First-principles data

Sc2InYN4 in P2/m was studied in DFT (PBEsol), where its mean electron mass equals 0.27 electron masses.